First-principles data

B1 F13 Sn5 (P21/c, #14) was studied in r²SCAN+rVV10, where its Bader partial charge averaged over Sn sites equals 1.63 e, its Bader partial charge averaged over B sites equals 2.52 e and its Bader partial charge averaged over F sites equals -0.82 e. ScIrSi (Pnma) was studied in r2SCAN meta-GGA, where its Bader partial charge averaged over Sc sites equals 1.63 e, its Bader partial charge averaged over Ir sites equals -1.98 e and its Bader partial charge averaged over Si sites equals 0.35 e. Within r2SCAN meta-GGA, K1 S2 Tm1 (R-3m, #166) is found to have a Bader partial charge averaged over K sites of 0.81 e, a Bader partial charge averaged over Tm sites of 1.99 e and a Bader partial charge averaged over S sites of -1.40 e. Within r2SCAN meta-GGA, La2 O6 W1 (P212121, #19) is found to have a Bader partial charge averaged over La sites of 2.22 e, a Bader partial charge averaged over W sites of 3.10 e and a Bader partial charge averaged over O sites of -1.26 e. Mg1 Nb4 S8 (P63/mmc, #194) was studied in r2SCAN meta-GGA, where its Bader partial charge averaged over Mg sites equals 1.71 e, its Bader partial charge averaged over Nb sites equals 1.64 e and its Bader partial charge averaged over S sites equals -1.03 e. Within r2SCAN meta-GGA, Ba2Ca3Si7 (P-62m) is found to have a Bader partial charge averaged over Ba sites of 1.15 e, a Bader partial charge averaged over Ca sites of 1.34 e and a Bader partial charge averaged over Si sites of -0.90 e. Al1 Ca2 Ga2 (C2/m, #12) was studied in r2SCAN meta-GGA, where its Bader partial charge averaged over Ca sites equals 1.33 e, its Bader partial charge averaged over Ga sites equals -1.58 e and its Bader partial charge averaged over Al sites equals 0.50 e. Cr2 Nb1 Pt8 (Immm, #71) was studied in r2SCAN meta-GGA, where its Bader partial charge averaged over Nb sites equals 1.74 e, its Bader partial charge averaged over Cr sites equals 1.16 e and its Bader partial charge averaged over Pt sites equals -0.51 e. Within r2SCAN meta-GGA, Cd1 Ce1 (P4/mmm, #123) is found to have a Bader partial charge averaged over Ce sites of 1.12 e and a Bader partial charge averaged over Cd sites of -1.12 e. Within r²SCAN+rVV10, C12H8N4S4Zn (C2/c) is found to have a Bader partial charge averaged over Zn sites of 1.30 e, a Bader partial charge averaged over C sites of 0.23 e, a Bader partial charge averaged over N sites of -1.43 e, a Bader partial charge averaged over H sites of 0.11 e and a Bader partial charge averaged over S sites of 0.19 e. In4 Ni15 Si1 (P4/mmm, #123) was studied in r2SCAN meta-GGA, where its Bader partial charge averaged over Ni sites equals -0.18 e, its Bader partial charge averaged over In sites equals 0.55 e and its Bader partial charge averaged over Si sites equals 0.45 e. D019 TiCo3 (P63/mmc) was studied in r2SCAN meta-GGA, where its Bader partial charge averaged over Ti sites equals 1.38 e and its Bader partial charge averaged over Co sites equals -0.46 e.